Calculated properties

Calculations on the recoil ejection of Si from the surface of bare C54-TiSi2(001) (kick along the outward normal to the Si atom, which has 4 Si-Ti and 3 Si-Si bonds to the surface and is outermost, 1.57 nm² cell at 0 K, one trajectory after a recoil of 5.949 eV) with r2SCAN molecular dynamics yield an elevation of Si relative to its starting height at an elapsed time of 8.43 fs of 0.53 Å, an elevation of Si relative to its starting height at an elapsed time of 17.45 fs of 1.07 Å, an elevation of Si relative to its starting height at an elapsed time of 25.5 fs of 1.51 Å, an elevation of Si relative to its starting height at an elapsed time of 36.18 fs of 2.04 Å, an elevation of Si relative to its starting height at an elapsed time of 48.9 fs of 2.57 Å and an elevation of Si relative to its starting height at an elapsed time of 64.62 fs of 3.08 Å.